Calculated properties

formula & system & theory & site spin magnetisation (Voronoi-cell integration) [electrons] \\
\hline
monoclinic hafnium oxide & La-Zr pair (LaHf–ZrHf), charge +1, spin 1, about C1 symmetry, nucleus: Hf with 7 O at 2.00 to 2.30 Å, 3.98 Å from the atom with the most spin & PBEsol on HSE06 geometries & -0.009 \\